{"compound": "4H-SiC", "system": "complex formed by a Si antisite on the C site and a Mg dopant on a Si site, 4H polytype, charge +3, spin 1/2, on the quasi-cubic site of C and the quasi-cubic site of Si, about Cs symmetry, nucleus: Si with 4 C at 1.86 to 1.89 Å, 2.86 Å from the atom with the most spin, mean of 3 alike", "method": "HSE06 hybrid DFT", "remark": "the isotropic part lacks core polarization", "isotropic hyperfine constant a(²⁹Si) [MHz]": -21.0, "²⁹Si dipolar hyperfine coupling T (A∥ = a_iso + 2T) [MHz]": -2.04}